DFT-PBEsol predicts that Co1 Nb6 Rh1 (#200) has a DOS within ~0.4 eV of EF of 0.969 states/eV per atom, a polycrystalline shear modulus in the Voigt-Reuss-Hill approximation of 90.39 GPa, a Hill Young's modulus EH of 237.6 GPa, an elastic tensor component C11 of 399.0 GPa, an elastic tensor component C12 of 120.3 GPa and an elastic tensor component C44 of 67.16 GPa. DFT-r2SCAN predicts that a neutral Mg antisite on the Ni site (MgNi) in Cu2 Mg4 Ni1 (#166) (28-site supercell) has a DOS within ~0.4 eV of EF of 0.339 states/eV per atom. DFT-r2SCAN predicts that Ag at the Pd position (AgPd) (site 2 of 3) in Pd12 Sr1 (#71) (1 of 24 replaced) has a DOS within ~0.4 eV of EF of 1.210 states/eV per atom. SOGGA gives CdI2-type HfTe2 a DOS within ~0.4 eV of EF of 0.278 states/eV per atom. DFT-r2SCAN gives Au1 Cu5 Pt6 (#71) a DOS within ~0.4 eV of EF of 0.961 states/eV per atom. DFT-r2SCAN gives a neutral Nb vacancy (VNb) (site 5 of 5) in In1 Nb12 Pd3 (#47) (32-site supercell) a DOS within ~0.4 eV of EF of 0.977 states/eV per atom. HSE06+D3(BJ) gives Cl1 Re6 S23 Ta6 (#1) a DOS within ~0.4 eV of EF of 0.153 states/eV per atom. r2SCAN+rVV10 gives MnGa2SbO8 (Cmmm) (remark: doubtful: the average over energy may be far from the value at the Fermi level itself, and can even change the other way) a DOS within ~0.4 eV of EF of 0.257 states/eV per atom.